Simulation summary

DD-PBE0 on HSE06 geometries run on baddeleyite-type hafnium oxide, N_{O}–H_{i}, charge -1, spin 1/2, on the O site with 3 Hf at a mean 2.08 Å, about C1 symmetry, nucleus: Hf with 6 O at 2.11 to 2.25 Å, 1 N at 2.15 Å and 1 H at 2.39 Å, with the most spin (remark: hardly checked against measurements for such a metal; this charge is never the stable one; the orbital term is left out, and may be large; the isotropic part lacks core polarization) finished: Hf-177 isotropic HFCC = -20.7 MHz, ¹⁷⁷Hf anisotropic hyperfine parameter b (A∥ = a + 2b) = 6.29 MHz